[r²SCAN] an O vacancy with added H near the interface of HfO2 on Si(001), 0.3 Å into the amorphous HfO2 from interface 1, the upper (001) face of Si against HfO2 (remark: one site in one model; the passivant doesn't stay bonded at the defect; includes a wider rearrangement of the stack; its depth differs with its charge; the same calculation in HSE06 missed its lab check): ε(+3/+1) − E_VBM, Si = 0.57 eV
[RPBE//rev-vdW-DF2] CH3NCH2* → CH3NCH* + H* step on ruthenium/silicon-terminated CsCl-type RuSi(110): intrinsic activation energy of the surface step, from the adsorbed reactant = 0.51 eV, saddle-point energy with respect to the gaseous reactant = 0.27 eV
[PBEsol at r2SCAN's lattice] sapphire (Al2O3), C-Ca pair (C(Al)–Ca(Al)), charge -2, C1 symmetry, local vibrational mode: the highest of 2, mainly a stretch of O-C (remark: its lab check passed, but had no case like this): ω_harm = 1255 cm⁻¹
[ωB97M-V/SMD//B3LYP-D4] the first transition state in the aqueous cleavage of the Si-O bond of Si(OH)3-OAs(OH)2 (a cluster model of arsenic-doped oxide) by acid hydrolysis with H3O⁺, 3 further explicit waters, etchant at 1 mol/L, associative path; at this point: Si-O forms and H transfer: Wiberg bond order (WBO) of the silicon–oxygen bond to the leaving group = 0.53, net atomic charge of the silicon centre from intrinsic atomic orbitals = 1.89 e, net atomic charge of the leaving O from IAO population analysis = -0.80 e, WBI of the forming Si–O bond = 0.23
[ωB97M(2)//PBE0-D3(BJ)] gas-phase reaction Ta(CH3O)5 → Ta(CH3O)3(HCHO) + CH3OH (remark: not checked against measurements): enthalpy of reaction at 298 K = 185.1 kJ mol⁻¹
[ωB97M-V//ωB97X-D3(BJ)] gas-phase dissociative ionization e⁻ + AlH(OMe)2 → Al(OMe)2⁺ + H + 2 e⁻ (remark: not checked against measurements): 0 K thermochemical threshold energy = 10.46 eV
[transition-state theory with Eckart tunneling on ωB97M-V//ωB97X-D3(BJ)] AlH(CH3)2 + NH2 → Al(CH3)2 + NH3 (abstraction, gas phase) (remark: in ωB97M-V at 300 °C it's limited by collisions, so only an upper bound; overstated, as the saddle lies below the reactants): base-10 logarithm of the limiting high-pressure rate constant k∞ in cm³ molecule⁻¹ s⁻¹ at 100 °C = -9.2, base-10 logarithm of the limiting high-pressure rate constant k∞ in cm³ molecule⁻¹ s⁻¹ at 200 °C = -9.2, base-10 logarithm of the limiting high-pressure rate constant k∞ in cm³ molecule⁻¹ s⁻¹ at 300 °C = -9.1, base-10 logarithm of the limiting high-pressure rate constant k∞ in cm³ molecule⁻¹ s⁻¹ at 400 °C = -9.1
[r2SCAN+rVV10] β-Si3N4(0001) passivated by 6.0 NH2 and 6.0 NH per nm², etch step (*N)2(*NH)Si(NH2) + HCl(g) → (*N)2(*NH)SiCl + NH3(g) (HCl replacing NH2), 1.50 nm² cell (remark: the saddle covers only a later part of the step): silicon-chlorine distance in the transition-state geometry, for the bond that forms = 2.31 angstrom, nitrogen-hydrogen distance in the transition-state geometry, for the bond that forms = 1.01 angstrom, Cl-H separation at the saddle point (bond broken in the reaction) = 2.69 angstrom, Si-N separation at the saddle point (bond broken in the reaction) = 2.70 angstrom, lower bound on the imaginary frequency of the transition state = 212 cm⁻¹